[HSE03] monoclinic N₂S₃Cl₂ (space group P2₁), 2D sheet, 1L nanosheet (remark: doubtful): CBM depth below vacuum = 4.29 eV
[HSE06] orthorhombic W₃Ta₃Al₂ (space group Pmm2): cell volume per atom = 16.2 Å3/atom
[HISS] orthorhombic FeZn₂(001) surface (space group Cmcm), 8.4 Å thick layer (remark: doubtful: it includes the strain energy of another functional's geometry): surface formation energy = 1.12 J/m^2
[r²SCAN] NaBaSrO6I (space group F-43m): CBM effective mass = 0.50 m₀